First-principles data

formula; system; theory; remark; result
(101) surface of α-cristobalite SiO2 with 4.9 Q³ silanols per nm²; "reaction O-Mg(C5H5)* + N2H4 → O-Mg(NHNH2)* + CpH (co-reactant's ligand exchange; following O-H* + MgCp2 → O-Mg(C5H5)* + CpH; the grafted Mg is bonded to one O and one OH of the surface), 1.63 nm² cell"; rev-vdW-DF2//r²SCAN+rVV10; not checked against measurements; "adsorption energy before reaction (negative if bound) -1.07 eV; reaction energy (from the separated reactants to the separated products, at the best site found) 1.06 eV"
initially bare amorphous HfO2, with O replaced by 2 Cl at 2.5 per nm²; recoil ejection of HfCl4 from the surface, kick along the outward normal to the group HfCl4 as a whole with ligands that it shared with its neighbours, which has 2 Hf-O and 4 Cl-Hf bonds to the surface and whose Hf lies 2.38 Å below the highest atom, 1.19 nm² cell at 0 K; PBEsol on r²SCAN geometries; "not checked against measurements; a learned potential made the glass"; frozen-atom removal energy (to take neutral HfCl4 far away with every atom frozen) 13.55 eV